Computed values

r2SCAN gives ScNiSi3 [Cmmm] a density of 4.14 g/cm³, a cohesive energy of 5.18 eV/atom and a states at Fermi level of 0.24 per eV per atom. As measured, ScNiSi3 (Amm2) has a density of 4.09 g/cm³ (measured density).